Mo(C₆H₆)(CO)₃* → Mo(cyclo[CCHCHCHCHCH])(CO)₃* + H* on Mo(110) with 9.1 NH per nm² adsorbed beforehand, A = 1.75 nm²
functional: r2SCAN+rVV10//rev-vdW-DF2
remark: the same calculation in rev-vdW-DF2 missed its lab check on clean surfaces' barriers; the barrier may be too high, as the path starts above the reactants' lowest state; counts from the reactant's rearranged layer; the top may be too high, as its layer is in a higher form than the reactant's; it binds differently on the clean surface
transition-state destabilization relative to the clean surface, both energies referenced to the gas (positive = less stable): 1.92 eV